Within rMS-RPBEl, a (1 0 0) slab of TaPd3 (Pmmn, #59) (6.8 Å thick) is found to have a DOS within ~0.2 eV of E_F of 0.449 states/eV per atom.
W2ReS5Se (Cm, #8) was studied in SOGGA, where its DOS within ~0.2 eV of E_F equals 0.413 states/eV per atom.
Within DFT-HSE06, a (1 0 0) slab of Nb5V (C2/m, #12) (19.4 Å thick) is found to have a DOS within ~0.2 eV of E_F of 1.033 states/eV per atom.
Within DFT-r2SCAN, MoRh3Zn2 (P4/mmm, #123) is found to have a DOS within ~0.2 eV of E_F of 0.588 states/eV per atom.
Within OFR2, the (101) surface of WNi4 (I4/m) (11.9 Å film) is found to have a DOS within ~0.2 eV of E_F of 0.900 states/eV per atom.
NbRhNi (Amm2, #38) was studied in DFT-r2SCAN, where its DOS within ~0.2 eV of E_F equals 0.573 states/eV per atom.
Within DFT (LDA), YNbAsO (P4/nmm, #129) is found to have a DOS within ~0.2 eV of E_F of 0.550 states/eV per atom.
Within DFT-PBEsol, a (110) film of SrZrPt2 (about 10 Å thick (on the ordered crystal's own axes), with Ca for the outermost Sr) is found to have a DOS within ~0.2 eV of E_F of 0.615 states/eV per atom.
A (11-20) slab of CuFeSb (R3m, #160) (4.1 Å thick) was studied in DFT-PBEsol, where its DOS within ~0.2 eV of E_F equals 0.682 states/eV per atom, its near-E_F spin polarization equals -11.36 % and its largest atomic spin magnetic moment equals 2.894 Bohr magnetons.
Within TM, a (1 0 0) slab of Mo2PtPd6 (C2/m, #12) (11.0 Å thick) is found to have a DOS within ~0.2 eV of E_F of 0.880 states/eV per atom.
Within DFT (LDA), a (1 0 0) slab of Ti4Co (I4/m, #87) (3.5 Å thick) is found to have a DOS within ~0.2 eV of E_F of 1.355 states/eV per atom.
A (1 0 0) slab of MnAl3 (P42/mnm, #136) (12.4 Å thick) was studied in DFT-r2SCAN, where its DOS within ~0.2 eV of E_F equals 0.305 states/eV per atom, its near-E_F spin polarization equals 34.50 % and its largest atomic spin magnetic moment equals 4.046 Bohr magnetons.